Q: What does r2SCAN+rVV10 give for KLuTe$_2$ (P6$_3$/mmc)?
A: The formation enthalpy is -1.57 eV/atom.

Task: estimate the r²SCAN result for W2IrB2 (Immm).
Answer: calculated band gap 0.00 eV